Compound, Space group, Method, Result
tetragonal La₂CuAu₃Sb₄ (lanthanum copper gold antimonide), P4̄m2, PET-MAD-S 1.6 (machine-learned potential), lowest optical phonon frequency at Γ (imaginary shown as negative) -33.32 cm⁻¹
rhombohedral V₂CrGaO₆ (vanadium chromium gallium oxide), R3, mBEEF, reflectance (589 nm) 16.91 %; RI at 589 nm 2.394; extinction coefficient at 589 nm 0.075; RI at 193 nm 2.466; extinction coefficient at 193 nm 1.114